Calculated properties

3C-SiC (F-43m), -3.6% biaxial strain in the (001) plane / HSE06@PBE / theoretical smallest direct gap: 5.758 eV; vs measured: unstrained SiC (cubic, F-43m): smallest direct gap 6.0 eV (300 K)
wurtzite MgTe / DFT-PBEsol / theoretical smallest direct gap: 2.385 eV; vs measured: band gap 3.49 eV (β, wurtzite, direct)